First-principles data

orthorhombic LaTaO4, substitutional Br impurity at the O site (site 3 of 4), substituted fraction x = 1/16 | MACE-MPA-0+D3(BJ) (machine-learned potential) | substitution energy: 4.67 eV
(11-20)-oriented GaAl3N2P2 surface (P3m1), 5.2 Å thin film | HSE06 | calculated band gap: 2.21 eV
MgY2HfO6 (P2_1/c) | HSE06 | volume: 12.1 Å³/atom
CaAgCuSi2 (I-4m2) | PBEsol | bulk modulus: 96 GPa